Simulation summary

CaMgSe2 (R-3m, rhombohedral) by PBEsol => elastic constant C13 36.16 GPa, elastic constant C33 102.9 GPa, elastic constant C44 39.25 GPa, Poisson's ratio (Hill average) 0.243, longitudinal speed of sound in a polycrystal 5.109 km/s, transverse speed of sound in a polycrystal 2.977 km/s